Computed values

## pristine TiN(100), surface Ti atom (bonded to 5 N, and to O of the adsorbate; level with the adsorbate-free surface's top heavy atom; one of 2 alike) beside reacted tBuCOOH (split into C5H9O2 (on Ti) and H (on Ti)), coverage 0.86 per nm²
RPBE ΔSCF on r2SCAN+rVV10 geometries results
remark: its lab check passed, but had no case like this; its calibration, in a metal, may not carry over; other products may be lower
core-level Ti 2p3/2 binding energy (from the Fermi level, calibrated to one measured line): 455.10 eV